DFT results

Calculations on a bismuth substitutional on titanium in TiPdSi [Pnma] (substitution level 1/8) with HSE06 (remark: doubtful: it includes the strain energy of another functional's geometry) yield a substitution energy E_sub of 4.12 eV.